First-principles data

r2SCAN meta-GGA run on tetragonal RuScN (P4/mmm) finished: ΔE_f = -1.29 eV per atom
r2SCAN+U run on orthorhombic MnNiMgO₄ (Pmma) finished: ΔE_f = -2.05 eV per atom
r2SCAN meta-GGA run on tetragonal ZnHgSe₂ (I4̄2d) finished: ΔE_f = -0.55 eV per atom
r2SCAN+rVV10 run on trigonal PdNi₂ (P3̄m1) finished: ΔE_f = 0.07 eV per atom